r²SCAN+rVV10 predicts that the reaction Si2Cl6 → SiCl3* + SiCl3* (dissociative adsorption; SiCl3 = trichlorosilyl) on clean Si(100) p(2×2) with buckled dimers (1.18 nm² supercell) (remark: its k-points omit Γ, so the gap may be too wide) has a pre-reaction HOMO level of the slab relative to E_vac of -5.35 eV, a pre-reaction slab LUMO (vs. vacuum) of -4.91 eV, a vacuum-aligned highest occupied eigenvalue of the slab in the final state without any gas-phase product of -5.39 eV and a post-reaction slab LUMO (vs. vacuum, any volatile product removed) of -4.73 eV.
HSE06 on r²SCAN geometries gives an H atom (of a hydroxyl; nearest O at 1.018 and 1.58 Å; its O has In at 2.13 Å (which has 5 O), Zn at 2.25 Å (4 O), In at 2.28 Å (6 O)) at interstitial H (charge +1; as a hydroxyl; nearest metals In at 2.5 Å, In at 2.6 Å, Zn at 2.7 Å, In at 2.8 Å and Zn at 2.9 Å) in amorphous InZnO_x (In/Zn = 2/1) (remark: such values missed their lab check, which had only other elements; a learned potential made the glass) a C_Q(²H) of 0.152 MHz and a ηQ of 0.11.
DFT-HSE06 predicts that the point defect Co_Ga in CuAu-ordered GaAlAs2 (atomically ordered alloy) (remark: this method missed its lab check) has a q_max (stable charge states) of 0.00 e and a minimum stable charge q_min of -1 e.
DFT-PBEsol predicts that the band of the Hf-N stretch of NH2 bonded to Hf and N (one mode per cell) at the reacting site after the step O-HfCl3* + N2H4 → O-HfCl2(NHNH2)* + HCl (earlier: HfCl4 binds at O-H and loses Cl as HCl) on α-cristobalite SiO2(101) surface with 4.9 single silanol groups per nm² (cell area 1.6 nm²) (remark: not checked against measurements; another conformer than in r2SCAN+rVV10; the product may have lower forms; less sure, as it couples to atoms that were held) has an IR band intensity per simulation cell (electric field along the surface normal) of 3.7 km/mol.
transition-state theory with Eckart tunneling on ωB97M-V//ωB97X-D3(BJ) predicts that the gas-phase reaction of Co(acac)2 with HI to form Co(acac)I and enol acetylacetone (Hacac: acetylacetone (enol), acac: acetylacetonate) (remark: this method missed its lab check on rates; overstated, as the saddle lies below the reactants) has a log10(k∞/k_coll) at 100 °C of -3.3, a log10(k∞/k_coll) at 200 °C of -3.4, a log10(k∞/k_coll) at 300 °C of -3.5 and a log10(k∞/k_coll) at 400 °C of -3.6.
Experiment gives Co (phase not stated) a work function of 5 eV (typical literature value). DFT-PBEsol predicts that Co(10-12) surface (P6_3/mmc) (miscut from (10-11), no reconstruction, short first interlayer spacing on the terrace, lowest-energy step-edge termination (PBEsol), minimum coordination number 7 at Co) (remark: not checked against measurements) has a work function φ of 4.59 eV.
DFT-r2SCAN gives an extra H atom in amorphous Ta50Si20N30 (in one cell, at the most stable site, with nearby atoms Ta 1.88, Ta 1.91, Ta 1.95 Å away, without zero-point energy) (remark: not checked against measurements; a learned potential made the glass) a ΔE_sol per atom from H2(g) at the lowest-energy site of -0.26 eV.
r²SCAN+rVV10 gives the reaction Si-N + CH3OH → Si-OCH3 + H-N of one molecule with one Si-N bond in SiOCN glass (H atomic fraction 11%, model stoichiometry Si40O40N18C10H14) (at one 1.74 Å bond picked for a low transition state, with the attacked Si bonded to 1 O and 3 N, and the leaving N to 3 Si at angles of 110° and 115° to the bond, before the molecule comes) (remark: the glass is a bond-switching model) a Bader charge on Si at the site of attack of 3.14 e and a Bader charge of the leaving nitrogen of -2.31 e.
DFT-HSE06 gives the point defect Co_Ti in rutile TiO2 (P4_2/mnm) (charge -1, spin 2, about D2h symmetry, nucleus: O with 2 Ti at 1.90 Å and 1 Co at 2.01 Å, 2.01 Å from the atom with the most spin, mean of 4 alike) (remark: the ground state is unsure) an isotropic hyperfine parameter a for ¹⁷O of -13.3 MHz, a uniaxial hyperfine constant b of the oxygen-17 nucleus (A∥ = a + 2b) of -3.30 MHz, a nuclear quadrupole coupling constant of ¹⁷O of -1.88 MHz, a quadrupolar asymmetry parameter ηQ of 0.78, a spin-up minus spin-down electron count in the atom's Voronoi cell of 0.105 electrons and a spin-up minus spin-down s occupation in the atom's PAW sphere of 0.007 electrons.
r²SCAN+rVV10 gives the etch step (*Si)3CH + CF3(g) → (*Si)3C• + CHF3(g) (CF3• taking H) on 4H-SiC(000-1) with a monolayer of H (one on each outermost C atom) (0.98 nm² surface cell) (remark: on the hexagonally stacked one of this polytype's two terraces) an E_HOMO (slab, before reaction, vs. vacuum) of -4.09 eV, an E_LUMO (slab, before reaction, vs. vacuum) of -1.16 eV and a Δμz per cell (TS − initial surface, z pointing out of the surface) of -0.28 e Å.
r²SCAN+rVV10 gives a surface O atom (bonded to Ru, and to Si of the adsorbate; 0.9 Å above the adsorbate-free surface's top heavy atom) beside the adsorbed product of the step Si2Cl6 → SiCl3* + SiCl3* (SiCl3 = trichlorosilyl) on Ru(0001)-(2×2) with 0.25 ML of O in hcp sites (θ = 0.99 nm⁻²) (remark: the product may have lower forms) an internuclear distance of the oxygen-ruthenium bond of 2.06 angstrom and an oxygen–silicon bond distance to the adsorbate of 1.56 angstrom.
HSE06 ΔSCF predicts that an N atom (bonded to 4 Ga at 1.94 to 1.96 Å; 3.2 Å from the defect's centre; 4.2 Å into the GaN from the interface at the Ga face (0001) of GaN) at an N vacancy (charge 0; spin moment 1 μB; 4.2 Å into the GaN from the interface at the Ga face (0001) of GaN) in a stack of epitaxial Al0.25Ga0.75N on GaN(0001) with no misfit strain relaxation (remark: atoms' shifts narrowly missed their lab check; one small model of the interface; the alloy is an ordered stand-in; the mean of any spin-split line) has a defect-induced shift in the N 1s binding energy of the same atom of -0.14 eV.
rev-vdW-DF2 gives the reaction Ir(C2H4)2(Cp)* → Ir(C2H4)2* + (Cp)* on Ir(211) precovered with 7.7 CO per nm² (surface cell area 1.82 nm²) (remark: this method missed its lab check on clean surfaces' barriers; the barrier may be too high, as the path starts above the reactants' lowest state; the clean surface was searched harder than the layer; DFT didn't follow the whole path; it binds differently on the clean surface) a ΔΔE_TS (covered − clean, each vs. gas phase) of 5.52 eV.
DFT-HSE06 predicts that Pd on C's site in C (Fd-3m) (charge +1, spin 1/2, about C3v symmetry, nucleus: C with 3 C at 1.48 to 1.51 Å and 1 Pd at 1.85 Å, 3.11 Å from the atom with the most spin, mean of 3 alike) has an isotropic HFCC for ¹³C of 2.87 MHz, a dipolar ¹³C hyperfine coupling constant T (A∥ = a_iso + 2T) of 3.59 MHz, a spin-up minus spin-down electron count in the atom's Voronoi cell of 0.029 electrons, a spin-up minus spin-down s occupation in the atom's PAW sphere of 0.001 electrons and a PAW-sphere p spin population of the atom of 0.014 electrons.
PBEsol ΔSCF on r²SCAN+rVV10 geometries gives a C atom (in C4F3; bonded to F and C, and to O of the surface; C-F 1.33 Å, C-C 1.46 Å, C-surface O 1.21 Å) of reacted hexafluorobutadiene (split into 3 × F (on La) and C4F3 (on La and O)) on pristine hexagonal La2O3(0001) (θ = 0.83 nm⁻²) (remark: not checked against measurements; other products may be lower; a little less sure, as it converged slowly) a C 1s core-electron binding energy shift (ΔCEBE) relative to C bound to 2 F and C in an isolated C4F6 molecule of -1.93 eV.
transition-state theory on PBEsol with r²SCAN+rVV10's prefactor gives a niobium adatom on aluminum (111) (remark: the same calculation in r2SCAN+rVV10 missed its lab check on barriers; functionals disagree on its spin) a single-path hopping rate in the most favorable direction at 25 °C of 3.1e+10 s⁻¹ and a single-path hopping rate in the most favorable direction at 100 °C of 7.5e+10 s⁻¹.
transition-state theory on ωB97M-V//r²SCAN+rVV10 gives the ligand transfer F* + AlCl(CH3)2 → Cl* + AlF(CH3)2, which hands Cl to a top Hf atom (originally bonded to 6 F) on HfF4(-111) (1.78 nm² cell) (remark: r2SCAN+rVV10 missed its lab check on barriers; a higher saddle may lie on the way; a lower path may exist; the products lie above the transition state) a log10 of the surface reaction rate constant in s⁻¹ at 150 °C, from the adsorbed state of 10.8, a log10 of the surface reaction rate constant in s⁻¹ at 250 °C, from the adsorbed state of 11.1 and a log10 of the surface reaction rate constant in s⁻¹ at 350 °C, from the adsorbed state of 11.3.
HSE06 ΔSCF on r²SCAN geometries gives the O atom (of those within 4 Å) whose 1s level changes most at an O vacancy holding one H (charge +1) in amorphous InGaO_x (In/Ga = 1/1) (remark: not checked against measurements; a learned potential made the glass; without the cell's charged background, about 0.2 eV higher per unit of positive charge; some sites aren't minima in HSE06; some sites include a lasting rearrangement of the glass) an O 1s XPS binding-energy shift from the element's mean in the defect-free film (24-site average) of 0.23 eV, a ΔBE(O 1s) relative to the O mean in the defect-free film (min of 24 sites) of -0.59 eV, a ΔBE(O 1s) relative to the O mean in the defect-free film (max of 24 sites) of 1.35 eV, a site-averaged O 1s CLS in 3-fold gallium coordination (4 sites, site BE minus mean O BE in the defect-free film) of 0.58 eV, an O 1s core-level shift (CLS) from the mean O 1s binding energy of the defect-free film, averaged over the 5 sites with 2 In and 1 Ga nearest neighbours of 0.19 eV and an O 1s core-level shift (CLS) from the mean O 1s binding energy of the defect-free film, averaged over the 4 sites with 2 In and 2 Ga nearest neighbours of 0.24 eV.
B3LYP-D4/C-PCM gives TS1 (ScCl2(H2O)-OSc(OH)2(H2O) + HCl, Sc–O cleavage, Sc2O3 cluster model, aq.) (3 further explicit waters, etchant at 1 mol/L, its parts already together, a path on which the metal first binds the new group; at this point: Sc-Cl forms) a Sc–O(leaving group) distance of 2.044 angstrom, an unsigned wavenumber of the imaginary mode of 81 cm^-1, a bond-forming Sc–Cl distance of 3.299 angstrom and an angle between the incoming and leaving groups at the reaction center of 76 deg.
DFT-r2SCAN gives Fe migration by the interstitial mechanism in monoclinic ZrO2 (P21/c) (path: the lowest for long-range travel along one line, charge +3) (remark: a change of spin could lower the barrier; not checked against measurements) a diffusion energy barrier of 3.16 eV.
DFT-r2SCAN gives the Si_Al–C_As pair in cubic AlAs (most stable geometry for each charge state) (remark: not checked against measurements) a P_min (q = 0), lowest principal value of the elastic dipole tensor Pij (P > 0 for expansion) of -17.3 eV, a P2 (q = 0), elastic dipole tensor eigenvalue with P1 ≤ P2 ≤ P3 (positive for expansion) of -15.8 eV and an elastic dipole tensor, max. principal value (q = 0, > 0 for expansion) of -15.8 eV.
rev-vdW-DF2 gives the reaction SiIN(C(CH3)(NCH3))(CH3)* → SiN(C(CH3)(NCH3))(CH3)* + I* on Sc/Si-terminated ScSi(010) (axes c < a < b) (remark: this method missed its lab check) an activation energy (Ea) relative to the adsorbed reactant state of 0.01 eV.
r²SCAN with a full core hole predicts that an O atom (neighbours Ga at 1.88 Å (which has 4 O), In at 2.17 Å (5 O), In at 2.19 Å (6 O), In at 2.29 Å (6 O)) in amorphous InGaO_x (In/Ga = 3/1) (defect-free quenched configuration #5, spectral broadening 1 eV, measured ZnO peak used as the energy calibration standard) (remark: not checked against measurements; a learned potential made the glass) has an O K-edge absorption cross section at the 1st of 3 peaks of 1.16 Mb, an O K-edge absorption cross section at the 2nd of 3 peaks of 0.90 Mb and a σ_peak (O K-edge XAS, peak 3 of 3) of 0.53 Mb.
r²SCAN+rVV10 gives polar orthorhombic (Pca21) Hf0.25Zr0.75O2 with Mg on 6.25% of the cation sites and compensating vacancies on 3.12% of the O sites (zero pressure, one Zr23Hf7Mg2O62 SQS) (remark: not checked against measurements) a tr(ε∞)/3 of 4.83.
binary-encounter-Bethe (BEB) theory on G0W0 levels//ωB97X-D3(BJ) gives gaseous Te(NCO)2 (name: bis(isocyanato)tellurium) (remark: not checked against measurements) a total ionization cross section at an incident electron energy of 10 eV of 0.273 Å², a total ionization cross section at an incident electron energy of 12 eV of 0.794 Å², a total ionization cross section at an incident electron energy of 15 eV of 2.10 Å², a total ionization cross section at an incident electron energy of 20 eV of 4.75 Å², a total ionization cross section at an incident electron energy of 30 eV of 8.93 Å² and a total ionization cross section at an incident electron energy of 50 eV of 12.6 Å².
DD-PBE0 on HSE06 geometries gives F on O's site next to Ti on Hf's site in HfO2 (Pca21) (charge +2, spin 1/2, on the O site with 3 Hf at a mean 2.10 Å, about C1 symmetry, nucleus: O with 1 Ti at 1.88 Å and 2 Hf at 2.26 to 2.51 Å, 2.23 Å from the atom with the most spin) (remark: the electron may be partly the host's own) an isotropic hyperfine parameter a for ¹⁷O of -47.2 MHz, a uniaxial hyperfine constant b of the oxygen-17 nucleus (A∥ = a + 2b) of -61.9 MHz, a nuclear quadrupole coupling constant of ¹⁷O of -5.47 MHz and a spin-up minus spin-down electron count in the atom's Voronoi cell of 0.389 electrons.
LDA on r²SCAN+rVV10 geometries gives a free-standing (110) film of 6 cation layers cut from tetragonal (P42/nmc) Hf0.5Zr0.5O2 (indexed on a 3.6 × 3.6 × 5.2 Å cell, Hf and Zr in alternate planes, with 1 × (O replaced by 2 Cl) on each face per 26 Å² cell) (remark: not checked against measurements; the film left that phase as it relaxed, and what it became depends on the search; the bare film is only metastable) a total-energy change per oxygen atom of the bare film replaced by 2 Cl, with uptake of HCl and release of H2O (exothermic if negative) of -2.305 eV.
a mean-field microkinetic model on optB88-vdW//rev-vdW-DF2 (worse than guessing on published processes) predicts that thermal Rh ALD (precursor: Rh(COD)Cp, reactant: HCOOH, substrate: Rh(100)) (doses: 10 Pa for 2 s then 100 Pa for 10 s, with 5 s purges, cod: 1,5-cyclooctadiene) (remark: this model missed its lab check; the model has no sink for the precursor's carbon, so any that stays limits growth; no growth of Rh, with solid C favoured; that may be false, as this functional puts deposition too far uphill) has a net growth per cycle (GPC) of Rh at 100 °C of 0.00 atoms/nm², a net growth per cycle (GPC) of Rh at 200 °C of 0.00 atoms/nm² and a net growth per cycle (GPC) of Rh at 300 °C of 0.00 atoms/nm².
r²SCAN + T-matrix and Boltzmann transport gives the point defect Ti_B in cubic BAs (F-43m) (net charge -1, 2 unpaired e⁻, Ti relaxes off-site to a V-Ti_i-like complex, 1E20 defects/cc, no scattering by free electrons or holes) (remark: this method missed its lab check on dopants that give free carriers; leaves out scattering by the defect's spin or reorientation) a LTC at 300 K with a 20 nm boundary MFP of 13.3 W/(m·K), a LTC at 300 K with a 100 nm boundary MFP of 24.9 W/(m·K) and a LTC at 300 K with a 1000 nm boundary MFP of 40.2 W/(m·K).
DFT-HSE06 gives oxygen vacancy with incorporated sulfur near the interface between amorphous SiO2 and the amorphous InGaZnO4 beneath it (1.3 angstroms inside the InGaZnO4 (amorphous) from interface 1) (remark: one site in one model; the passivant doesn't stay bonded at the defect; this method missed its lab check) a one third of the trace of the 33S hyperfine tensor A, atom with the most spin, charge state +5 of 48.8 MHz.
HSE06 on r²SCAN geometries gives a Ga atom (bonded to 4 O; 3.70 Å from the defect) at an O vacancy (charge 0; the missing O was bonded to 2 Ga and 1 Zn; nearest metals Ga at 1.4 Å, Zn at 1.7 Å, Ga at 1.8 Å, Zn at 3.3 Å and Ga at 3.5 Å) in amorphous GaZnO_x (Ga/Zn = 2/1) (remark: such values missed their lab check; a learned potential made the glass) a ⁷¹Ga quadrupolar coupling constant C_Q of 8.1 MHz.
DFT-r2SCAN gives the point defect N_O in zircon-type ZrSiO4 (μ_tot(q = +3) = 2 μB, μ_tot(q = +2) = 1 μB, q = +2 in a metastable atomic configuration) (remark: one charge is never the lowest (negative U); the same atoms are lower as another defect; such barriers missed their lab check, and real ones can be far lower) a Marcus-theory energy barrier to electron capture, initial charge +3 of 1.23 eV, a classical hole trapping barrier from configuration-coordinate potential energy curves, defect charge +2 before capture of 0.06 eV and an Eb (Marcus), hole capture, q = +2 of 0.07 eV.